Within r2SCAN+rVV10, a free-standing (111) film of 5 cation layers cut from polar orthorhombic (Pca21) HfO2 (polar axis c, at +3% biaxial strain, bare) (remark: not checked against measurements; includes the effect of the field from its faces' net charge) is found to have a surface excess stress per side of the slab, parallel to the 7.32 Å cell axis (negative if compressive) of 1.59 N/m, an excess in-plane normal force per unit width per face perpendicular to the 7.32 Å cell edge (positive in tension) of -0.61 N/m and an absolute excess shear stress per surface along the 7.32 Å lattice vector of 0.23 N/m.